trigonal Ti3Ta2NbC6 in No. 156 (biaxially strained by +2.4% in the (0001) plane) was studied in DFT (LDA), where its electronic density of states near the Fermi level (within about 0.4 eV) equals 0.302 states/eV per atom.
Within DFT-PBE, monoclinic SnGe3HfSiP8 in No. 6 is found to have an electronic density of states near the Fermi level (within about 0.4 eV) of 0.272 states/eV per atom.
hexagonal LaPt2B in No. 180 (biaxially strained by +1.5% in the (0001) plane) was studied in DFT-r2SCAN, where its electronic density of states near the Fermi level (within about 0.4 eV) equals 0.314 states/eV per atom.
Rh5B4 in P63/mmc was studied in DFT-PBEsol (remark: doubtful), where its electronic density of states near the Fermi level (within about 0.4 eV) equals 0.329 states/eV per atom.
Within LAK, NbWAl10 in P312 (+3% biaxial strain in the (0001) plane, other dimensions held) (remark: doubtful) is found to have an electronic density of states near the Fermi level (within about 0.4 eV) of 0.276 states/eV per atom.
Within SCAN, orthorhombic Ni4SiGe3 in No. 31 (+1.5% [001] uniaxial strain) is found to have an electronic density of states near the Fermi level (within about 0.4 eV) of 0.307 states/eV per atom.
Within DFT-PBEsol, rhombohedral Ti3Mo3Co7 in No. 160 (biaxially strained by +0.75% in the (11-20) plane) is found to have an electronic density of states near the Fermi level (within about 0.4 eV) of 1.374 states/eV per atom, a strain-induced change in total energy of 1.972 meV atom⁻¹ and a mean in-plane stress σ∥ (positive = tensile) of 3.321 GPa.
Within DFT-PBEsol, monoclinic SnSi7C5Ge3 in No. 6 is found to have an electronic density of states near the Fermi level (within about 0.4 eV) of 0.202 states/eV per atom.
monoclinic Ti2NbN3 in No. 12 was studied in DFT-PBEsol, where its electronic density of states near the Fermi level (within about 0.4 eV) equals 0.437 states/eV per atom.
Ge4WSnO8 in P2/m was studied in DFT-PBEsol, where its electronic density of states near the Fermi level (within about 0.4 eV) equals 0.195 states/eV per atom.
Within DFT-PBEsol, trigonal TiTaWCo9 in No. 156 (uniaxial strain ∥ [0001]: +2.4%, transverse dimensions constant) is found to have an electronic density of states near the Fermi level (within about 0.4 eV) of 1.119 states/eV per atom, a strain-induced change in total energy of 9.983 meV atom⁻¹ and a uniaxial stress (tension positive) of 11.80 GPa.
Within DFT-PBEsol, monoclinic CrMoN2 in No. 8 (biaxially strained by -1.2% in the (100) plane) (remark: doubtful: the cells may differ in a second way, such as a distortion that only some of them made, so their differences needn't come from the stated change) is found to have an electronic density of states near the Fermi level (within about 0.4 eV) of 0.510 states/eV per atom and a strain-induced change in total energy of 4.240 meV atom⁻¹.